Simulation summary

[GGA-PBEsol] Ni5Al7 (Amm2): volume = 13 Å³ per atom
[PET-OMat-S (machine-learned potential)] Cu4LiS4 (P-3m1): shear modulus (Hill average) = 15.98 GPa, Young's modulus (Hill average) = 43.50 GPa, elastic constant C11 = 123.9 GPa, elastic constant C12 = 70.15 GPa, elastic constant C13 = 10.92 GPa, elastic constant C33 = 75.52 GPa
[PET-OMat-S (machine-learned potential)] AgCu2 (I4/mmm): elastic constant C44 = 60.87 GPa, Poisson's ratio (Hill average) = 0.374, longitudinal speed of sound in a polycrystal = 4.148 km/s, transverse speed of sound in a polycrystal = 1.858 km/s, elastic Debye temperature = 260.0 K
[r²SCAN+rVV10] GeC (P6_3/mmc), -3.6% uniaxial strain along [0001]: computed band gap = 0.4 eV
[r²SCAN+D3(BJ)] ScSb3Se4TeS (Pm): computed smallest direct gap = 0.714 eV
[r2SCAN meta-GGA] Ru5W2 (R-3m): lattice constant a = 2.726 Å, lattice constant c = 46.62 Å, density = 14.50 g/cm³, mean distance to the nearest neighbour = 2.704 Å, shortest distance from W to its first shell of neighbours = 2.723 Å, longest distance from W to its first shell of neighbours = 2.759 Å
[vdW-DF3-opt2] Ga6AuLa (P4/mmm): computed band gap = 0.0 eV
[r2SCAN meta-GGA] AlCoIrNb (P4_2/mmc): density = 10.69 g/cm³, mean distance to the nearest neighbour = 2.655 Å, lattice constant a = 4.324 Å, lattice constant c = 6.167 Å, mean distance from the Co site to its 14 nearest neighbours = 2.832 Å
[PBEsol+D3(BJ)] SnLi2MgS4 (I-42m) (remark: doubtful): hole mass (harmonic mean over directions) = 0.676 m_e
[r2SCAN meta-GGA] Ga4N3P (Amm2): volume = 13 Å³ per atom
[HSE06 hybrid DFT] SrCaS4 (P4/nbm): computed smallest direct gap = 2.439 eV, median energy of the optical transitions = 7.581 eV
[PET-MAD-S 1.6 (machine-learned potential)] Be4HgS3Se2 (Imm2): volume = 18 Å³ per atom